Simulation summary

## Ge7Si4C (space group Cm), neutral Ge-on-Si antisite (site 4 of 4), 36-atom cell
r²SCAN+SOC results
density of states within about 0.4 eV of the Fermi level: 0.066 states/eV per atom

## Pt3Cu2Al10 (space group I4/mmm, no. 139), Co_Cu defect, 1/4 substitution
DFT-LDA results
density of states within about 0.4 eV of the Fermi level: 0.401 states/eV per atom